First-principles data

Compound, Symmetry, Case, Method, Remark, Result
RuK2O2F4, "C2/m, #12", "chlorine dopant on an oxygen site, substituted fraction x = 1/8", r2SCAN, "doubtful: differences from other cells or methods may come from unequal k-meshes, smearings or other settings", maximum atom-resolved spin moment 1.461 μB
Ti5VGa6, Immm, -, PBEsol, -, Debye temperature derived from elastic moduli 465.7 K